At the PET-MAD-S 1.6 (machine-learned potential) level, SnTiCs4Cl12 in P4/mmm shows a volume of 31.2 Å³ per atom.
At the PBEsol+D3(BJ) level, Al3GaN4 in P-43m shows a volume of 10.7 Å³ per atom.
According to DFT-PBEsol, CrNbHfN3 in P3m1 (-1% strain applied along the [0001] axis) has a volume of 10.1 Å³ per atom.
According to DFT-PBE, rock salt MgSe in Fm-3m has a volume of 20.9 Å³ per atom.